We ran LDA on Au5PbGe (P4/mmm) and found that its average DOS within approximately ±0.2 eV of the Fermi level is 0.327 states/eV per atom, its VRH shear modulus G is 14.48 GPa, its Young's modulus (Voigt–Reuss–Hill average) is 41.89 GPa, its c11 is 147.2 GPa, its c12 is 117.5 GPa and its c13 is 119.8 GPa.